Calculated properties

ScInN2 (P3m1), -1% biaxial strain in the (0001) plane by PBEsol on HSE06 bands + SOC (remark: doubtful) => component of the hole mobility tensor normal to the strained plane at 300 K 0.210 cm²/(V s)